Calculated properties

HSE06 (relaxed in HSE06) gives substitutional Cl at the O site in a-InGaZnO with In:Ga:Zn = 2:1:1 (oxygen position formerly bound to two gallium atoms at 1.86 and 1.88 Å, zinc at 2.10 Å and indium at 2.14 Å) (remark: a learned potential made the glass; not checked against measurements; one site in one model) a Fermi level, counted upwards from the conduction band minimum, at which the ion takes two electrons and parts into a neutral O vacancy and a distant ion (charge +1) of 0.07 eV.
r²SCAN+rVV10 predicts that the band of the wag of H bonded to Ru and Si (2 modes per cell) at the reacting site after the step SiH3(NiPr2) → SiH3* + NiPr2* on bare Ru(0001) (1.0 nm² cell) (remark: such values missed their lab check in r2SCAN+rVV10; the product may have lower forms) has an intensity-weighted centroid of the harmonic frequencies of 486 cm-1 and an ω_harm (D in place of H) of 347 cm-1.
harmonic transition-state theory on RPBE//rev-vdW-DF2 gives the reaction (CH3)2NNH2* → N(CH3)2* + NH2* on Mo(110) precovered with 1.1 PhMe per nm² (A = 1.75 nm²) (remark: any barrier to entering the layer is left out; may be too fast, as any rise to the separated fragments isn't counted) a common logarithm of the reaction probability per surface collision from the gas phase at 300 °C, layer blocking not included of -4.0.
PBEsol ΔSCF on HSE06 geometries gives an O atom (bonded to 1 Ga at 1.88 Å, 2 Zn at 1.95 to 2.05 Å and 1 In at 2.31 Å; 5.3 Å from the defect's centre; 6.9 Å into the amorphous In3GaZn2O8 from the other interface) at an O vacancy with added 2 F (charge 0; 6.6 Å into the amorphous In3GaZn2O8 from the interface) in a stack of amorphous Al2O3 film on amorphous In3GaZn2O8 (remark: atoms' shifts narrowly missed their lab check; one small model of the interface; includes a wider rearrangement of the stack) an O 1s core-level shift (CLS) referenced to the same atom in the defect-free cell of 0.65 eV, an O 1s chemical shift due to initial-state effects, relative to the same atom in the defect-free system of 0.81 eV and a ΔE_B^final(O 1s), screening term only, vs. the same atom without the defect of -0.16 eV.
transition-state theory on ωB97M-V//r²SCAN+rVV10 predicts that the ligand transfer F* + TiCl4 → Cl* + TiFCl3, which hands Cl to a top Ca atom (originally bonded to 7 F) on CaF2(111) surface (cell area 1.52 nm²) (remark: r2SCAN+rVV10 missed its lab check on barriers; a higher saddle may lie on the way; the products lie above the transition state) has a log10(rate/s⁻¹) per free site, from the gas at 1 Torr and 250 °C of 3.3, a log10(rate/s⁻¹) per free site, from the gas at 1 Torr and 350 °C of 2.7, a base-10 logarithm of the forward rate constant in s⁻¹ at 150 °C, with the adsorbed state as the initial state of 4.1, a base-10 logarithm of the forward rate constant in s⁻¹ at 250 °C, with the adsorbed state as the initial state of 5.5 and a base-10 logarithm of the forward rate constant in s⁻¹ at 350 °C, with the adsorbed state as the initial state of 6.5.
r2SCAN gives an O atom (bonded to 3 Ga; 2.72 Å from the defect) at interstitial H (charge -1; as H on metal; nearest metals Ga at 1.7 Å, In at 1.9 Å, Ga at 3.1 Å, Ga at 3.2 Å and In at 3.2 Å) in amorphous indium gallium oxide with an atomic In:Ga ratio of 1:2 (remark: not checked against measurements; a learned potential made the glass; usually not the lowest form at this charge; includes a lasting rearrangement of the glass; without the cell's charged background, about 0.2 eV higher per unit of positive charge; with the core hole its sign may differ) an initial-state oxygen 1s core-electron binding energy minus its mean value in the film without defects of 0.88 eV and an initial-state chemical shift of the O 1s XPS binding energy from the same atom's defect-free value of 0.07 eV.
PBEsol gives the band of the umbrella of CH3 bonded to Si (3 modes per cell) at the reacting site after the step SiMe3Cl → SiMe3* + Cl* on bare Si(100), with buckled dimers (p(2×2)) (1.2 nm² cell) (remark: not checked against measurements; the product may have lower forms) an integrated IR absorption intensity per cell, polarised along the surface normal of 7.0 km/mol.
HISS predicts that a Ca-for-Hf substitution complexed with a missing O atom in m-HfO2 (O site surrounded by 3 Hf atoms averaging 2.08 Å away, m_tot(q = -1) = 1 μB, m_tot(q = -2) = 0 μB, q = -2 not in its ground-state configuration) (remark: such values missed their lab check) has a Franck–Condon energy E_FC in final charge state -1, from the ground-state geometry of initial charge state -2 of 1.02 eV, a Huang–Rhys factor in charge state -1, starting from the geometry of charge state -2 of 29, an effective vibrational energy ħΩ of the charge -1 state along the -1/-2 configuration coordinate of 29 meV, a Franck–Condon energy E_FC in final charge state -2, from the ground-state geometry of initial charge state -1 of 0.95 eV, a Huang–Rhys factor in charge state -2, starting from the geometry of charge state -1 of 27 and an effective vibrational energy ħΩ of the charge -2 state along the -1/-2 configuration coordinate of 28 meV.
rev-vdW-DF2 predicts that Ni(PF3)3(a) → Ni(PF3)2(a) + PF3(a) at the Al-terminated NiAl(100) surface (remark: this method puts whole depositions too far uphill) has a reaction energy E_rxn, non-interacting separate adsorbates of -2.35 eV.
r²SCAN+rVV10 gives a vacuum-separated HfO2 (-111) slab containing 6 cation layers and constructed from the monoclinic structure (space group P21/c) (unpassivated, 44 Å² cell containing 1 Ca_Hf and 1 oxygen vacancy, dopants in the second cation layer from the surface) (remark: this method missed its lab check; includes a move of the O vacancy to the surface) a Ca dopant segregation energy referenced to the mid-film position, negative for favorable segregation of -1.049 eV per Ca.
ωB97M-V/SMD//B3LYP-D4 predicts that the wet-etch step in which aqueous OH⁻ breaks the Ge-O bond of the SiGe oxide model Ge(OH)3-OSiH3 (4 additional explicit water molecules, 1 M etchant, associative mechanism) (remark: this method missed its lab check) has an overall free-energy barrier ΔG‡ (25 °C, largest climb from the reactants or any earlier minimum) of 28.7 kJ/mol and a decadic logarithm of the Eyring–Polanyi rate per bond in s⁻¹ at 25 °C with etchant at 1 mol dm⁻³ of 7.8.
LAK on r²SCAN geometries predicts that an O atom (bonded to 3 In; 3.00 Å from the defect) (the lower in coupling of 2 such) at an O vacancy (charge +2; the missing O was bonded to 3 In and 1 Zn; nearest metals Zn at 2.0 Å, In at 2.4 Å, In at 2.5 Å, In at 2.6 Å and In at 3.3 Å) in amorphous indium zinc oxide with an atomic In:Zn ratio of 2:1 (remark: such values missed their lab check; a learned potential made the glass) has an oxygen-17 quadrupolar coupling C_Q of -3.93 MHz.